Relaxed structures from a DFT study of these cases:
- an As dangling bond (backed by two Ga and one In) with added OH near the interface of Al2O3 on In0.5Ga0.5As(110)
- an As dangling bond (backed by two Ga and one In) near the interface of Al2O3 on In0.5Ga0.5As(110)

They can include metastable forms and reference structures, such as a clean host or a free molecule. Learned potentials proposed many of the starting structures, and made any amorphous part.

A periodic cell (Al60As54Ga30H4In24O91, charge -2), relaxed in HSE06:
263
Lattice="11.849 0 0 0 12.4576 0 0.4713 -0.3127 30.4117" pbc="T T T"
As 1.745 4.313 0.203
As 1.667 8.4 0.195
As 7.323 8.425 0.196
As 1.703 0.195 0.297
As 7.533 12.298 0.349
As 7.707 4.324 0.471
Ga 3.154 6.382 0.54
Ga 9.762 2.676 0.585
Ga 8.757 6.546 0.611
Ga 8.866 10.239 0.642
Ga 2.897 2.29 0.892
Ga 2.725 10.478 0.869
O 8.578 1.105 1.224
H 9.04 0.712 1.974
In 0.383 4.422 2.434
In 0.211 8.439 2.381
In 0.203 0.182 2.46
In 6.103 4.317 2.514
As 10.421 6.378 2.498
In 6.065 8.353 2.471
As 10.443 10.52 2.548
In 5.997 12.43 2.477
As 4.58 2.177 2.659
As 4.453 6.325 2.659
As 4.414 10.397 2.653
As 10.689 2.37 2.896
As 1.758 0.091 4.619
As 7.685 0.117 4.557
As 7.693 4.273 4.625
Ga 9.078 6.344 4.6
As 1.711 8.389 4.592
As 7.686 8.413 4.57
Ga 9.057 10.492 4.602
Ga 3.137 2.178 4.681
Ga 9.078 2.214 4.717
As 1.813 4.298 4.65
Ga 3.155 6.362 4.714
Ga 3.076 10.455 4.708
In 0.158 0.086 6.676
In 6.108 0.089 6.657
In 0.156 4.218 6.666
In 6.103 4.245 6.697
As 10.409 6.294 6.711
In 0.134 8.379 6.66
In 6.129 8.39 6.673
As 4.517 10.455 6.719
As 10.407 10.468 6.694
As 10.407 2.148 6.804
As 4.506 2.161 6.759
As 4.522 6.33 6.765
As 1.748 0.055 8.775
As 7.666 0.061 8.788
Ga 3.114 2.138 8.812
Ga 9.049 2.129 8.846
As 1.738 4.21 8.779
As 7.675 4.2 8.81
Ga 3.106 6.292 8.776
Ga 9.054 6.272 8.789
As 1.733 8.368 8.751
As 7.704 8.359 8.776
Ga 3.123 10.437 8.751
Ga 9.049 10.453 8.755
As 4.487 6.252 10.827
In 6.088 8.317 10.83
In 12.002 8.346 10.837
As 4.511 10.403 10.792
As 10.393 10.421 10.836
In 6.07 0.045 10.866
In 12.01 0.033 10.854
As 4.468 2.105 10.911
As 10.404 2.107 10.921
In 6.074 4.176 10.875
In 12.016 4.17 10.873
As 10.419 6.25 10.884
Ga 3.182 10.381 12.85
Ga 8.943 10.41 12.842
As 1.77 -0.032 12.932
As 1.785 4.145 12.949
Ga 3.128 6.233 12.868
Ga 9.032 6.229 12.948
As 1.771 8.319 12.9
As 7.639 8.283 12.944
As 7.605 0.043 12.992
Ga 3.138 2.053 13.015
Ga 9.003 2.085 12.962
As 7.629 4.168 12.996
In 11.862 -0.087 14.871
In 11.981 8.371 14.945
As 10.278 10.318 14.87
As 4.616 10.425 14.853
As 10.469 2.079 14.963
In 12.056 4.128 15.022
As 4.393 6.193 14.979
As 10.465 6.213 14.999
In 6.023 8.241 15.021
In 6.002 4.111 15.076
As 4.465 2.019 15.164
In 6.262 0.028 15.289
Ga 2.617 6.434 16.692
Ga 3.087 10.336 16.732
As 1.624 -0.106 16.913
As 7.892 3.873 16.945
Ga 8.92 10.27 16.937
Ga 2.8 2.015 17.034
Ga 9.024 6.044 16.992
As 1.443 8.509 17.143
Ga 9.542 1.833 17.246
As 7.565 8.075 17.162
As 1.479 4.236 17.318
As 7.817 0.004 17.439
H 4.067 10.501 17.971
H 7.11 4.023 18.231
O 3.573 6.562 18.337
O 10.297 9.93 18.308
O 10.784 2.747 18.449
O 9.944 5.485 18.847
O 3.365 1.39 18.908
O 10.427 0.401 19.093
Al 11.298 4.366 19.1
O 4.958 3.979 19.151
Al 10.942 11.272 19.25
Al 2.063 0.073 19.291
Al 3.77 5.201 19.409
Al 3.825 7.769 19.59
Al 6.998 8.376 19.622
O 5.118 8.954 19.575
Al 9.699 9.027 19.733
O 8.013 9.801 19.698
O 0.761 11.103 19.725
O 8.713 7.583 19.867
Al 11.116 1.745 19.979
Al 3.988 2.603 20.017
O 6.237 11.491 20.072
O 2.744 4.007 20.226
Al 8.956 5.947 20.242
O 3.156 11.189 20.238
O 1.064 1.289 20.272
O 2.251 8.274 20.345
Al 4.819 10.545 20.333
O 5.904 2.208 20.423
Al 6.207 3.923 20.418
O 0.666 5.606 20.395
O 7.309 5.296 20.532
O 4.484 6.422 20.528
Al 1.842 10.021 20.533
O 10.87 3.522 20.727
O 11.243 8.445 20.66
Al 6.276 0.588 20.796
O 10.036 10.644 20.787
Al 8.056 11.112 20.794
Al 0.743 7.299 20.894
O 8.002 0.428 21.16
O 6.646 7.862 21.389
Al 1.617 4.522 21.488
Al 5.891 6.231 21.614
O 10.622 1.124 21.724
O 3.498 2.063 21.687
Al 1.804 1.699 21.809
O 9.781 5.839 21.85
O 5.397 4.417 21.913
Al 11.146 9.852 21.995
O 5.168 0.311 22.075
O 1.149 9.861 22.148
O 4.935 10.102 22.096
Al 10.143 4.102 22.242
Al 8.967 1.315 22.284
O 7.718 10.379 22.407
O 1.08 3.119 22.507
O 8.68 3.049 22.611
Al 6.399 9.169 22.553
O 2.584 5.346 22.697
O 0.522 6.968 22.687
O 1.347 0.413 22.955
Al 4.764 1.858 23.028
Al 10.586 7.053 22.985
Al 11.401 0.334 23.098
O 5.149 6.484 23.179
O 10.387 8.779 23.183
Al 4.274 4.921 23.347
O 11.008 11.14 23.31
Al 4.7 11.511 23.259
O 11.071 4.281 23.705
Al 1.923 9.557 23.722
O 8.916 0.334 23.754
O 2.838 8.066 23.802
O 6.397 1.846 23.888
Al 1.913 6.507 23.906
Al 7.922 11.294 23.962
O 4.011 0.626 24.149
Al 7.54 3.173 24.138
O 4.221 3.312 24.052
O 3.158 10.784 24.117
O 6.063 8.631 24.169
O 6.227 11.603 24.169
Al 0.402 2.894 24.306
O 11.131 1.454 24.415
Al 4.459 7.533 24.397
Al 2.271 0.483 24.484
O 6.857 4.631 24.642
O 10.044 6.587 24.571
Al 10.686 9.947 24.622
O 2.005 2.156 24.932
O 3.523 5.906 24.894
O 0.629 9.537 24.891
O 8.852 10.17 24.934
Al 11.176 5.236 25.247
Al 5.966 0.533 25.333
Al 9.437 1.157 25.332
O 8.764 2.805 25.36
O 0.846 6.299 25.358
Al 3.625 2.691 25.593
O 12.046 3.763 25.831
Al 6.483 8.358 25.88
O 7.676 0.371 26.007
O 7.455 6.874 26.04
Al 3.259 10.973 25.975
O 1.966 12.165 26.005
Al 9.202 6.917 26.101
O 4.776 7.99 26.11
O 4.892 11.388 26.222
O 4.966 1.724 26.328
Al 6.779 5.173 26.282
O 10.756 10.25 26.419
Al 3.697 5.483 26.635
O 2.892 3.873 26.744
O 10.179 5.612 26.73
O 2.525 9.545 26.693
Al 0.677 9.773 26.741
Al 8.886 9.97 26.741
O 7.054 9.692 26.846
O 9.987 1.321 26.986
O 5.288 5.284 27.046
Al 1.12 6.677 27.119
Al 8.924 2.926 27.181
O 9.389 8.266 27.195
Al 1.201 3.532 27.268
O 2.834 6.843 27.422
O 7.662 4.205 27.476
O 12.098 8.134 27.538
Al 3.695 8.441 27.481
Al 5.707 10.652 27.613
Al 7.911 0.247 27.838
Al 1.655 0.216 27.882
O 0.839 1.882 27.878
O 0.672 5.162 27.948
O 0.66 11.154 27.922
O 8.984 11.293 27.883
O 3.34 0.433 28.132
Al 4.9 1.131 28.079
O 6.191 -0.208 28.22
O 10.333 3.468 28.173
O 7.953 1.927 28.331
Al 10.776 5.128 28.329
O 4.69 9.502 28.391
Al 10.966 1.755 28.543
Al 10.756 11.207 28.473
Al 10.59 8.138 28.556
Al 6.893 3.259 28.906
O 5.36 2.48 29.055
O 10.866 0.223 29.307
O 10.419 6.529 29.314
O 10.525 9.668 29.394
H 4.725 6.135 29.823
